Computed values

Task: estimate the PBEsol result for YbHg3 [P63/mmc] (remark: 4f levels left out).
Answer: calculated band gap 0.00 eV

Q: What does r2SCAN-L give for the (001) surface of MgRhZn [I4/mmm] (6.8 Å film)?
A: The calculated band gap is 0.00 eV.

Task: estimate the LDA result for the (11-20) surface of MgHfAs2 [#166] (thickness t = 11.4 Å).
Answer: calculated band gap 0.00 eV

Task: estimate the HISS result for the (100) surface of HfNi8 [#139] (thickness t = 7.6 Å).
Answer: calculated band gap 0.00 eV

Task: estimate the HISS result for the (100) surface of PbS2 [Pnnm] (10.8 Å film).
Answer: calculated band gap 1.40 eV

Q: What does N12-SX give for the (100) surface of Y2Pd2Au [#127] (thickness t = 3.7 Å)?
A: The calculated band gap is 0.00 eV.

Q: What does OFR2 give for ScTe3 [#11]?
A: The calculated band gap is 0.00 eV.

Task: estimate the r2SCAN result for the (010) surface of BaCu2Te2 [#62] (thickness t = 6.6 Å).
Answer: calculated band gap 1.08 eV